formula	case	theory	result
gaseous WF5Cl	-	PBE0-D3(BJ)	d_W-F (central atom-ligand bond) 1.834 Å; d_W-Cl (central atom-ligand bond) 2.257 Å; IAO atomic charge at the W center 2.30 e; Bader charge of the central W atom 3.42 e
transition state for gas-phase ligand exchange between WOF<sub>4</sub> and SiH<sub>2</sub>Cl<sub>2</sub> to give WOClF<sub>3</sub> and SiH<sub>2</sub>ClF	singlet path	ωB97X-D3(BJ)	breaking W–F bond length 2.19 Å; W-F Mayer bond order (breaking bond) 0.30; breaking Si–Cl bond length 2.41 Å; Si-Cl Mayer bond order (breaking bond) 0.56; W-Cl distance (forming bond) 2.42 Å; BO_Mayer(W–Cl) of the forming bond 0.69
transition state for gas-phase ligand exchange between WF<sub>6</sub> and SiH(CH<sub>3</sub>)<sub>3</sub> to give WHF<sub>5</sub> and SiF(CH<sub>3</sub>)<sub>3</sub>	singlet path	ωB97X-D3(BJ)	breaking W–F bond length 2.05 Å; W-F Mayer bond order (breaking bond) 0.56; breaking Si–H bond length 1.72 Å; Si-H Mayer bond order (breaking bond) 0.35; W-H distance (forming bond) 1.77 Å; BO_Mayer(W–H) of the forming bond 0.57
post-reactive complex for WF<sub>6</sub> + BH<sub>3</sub> → WHF<sub>5</sub> + BH<sub>2</sub>F (ligand exchange, gas phase)	singlet	ωB97X-D3(BJ)	W-F bond length (bond that breaks during the reaction) 3.35 Å; MBO of the W–F bond that breaks in the reaction 0.03; B-H bond length (bond that breaks during the reaction) 1.33 Å; MBO of the B–H bond that breaks in the reaction 0.47; W-H internuclear distance for the bond formed in going from reactants to products 1.86 Å; MBO(W–H) for the bond formed during the reaction 0.46